Simulation summary

[r²SCAN] InCuHfSe3 [P21/m]: lattice constant a = 8.739 Å, lattice parameter b = 3.835 Å, c lattice constant = 9.317 Å, crystal density = 6.751 g/cm3, mean nearest-neighbour distance = 2.645 Å, β (conventional cell) = 110.7 deg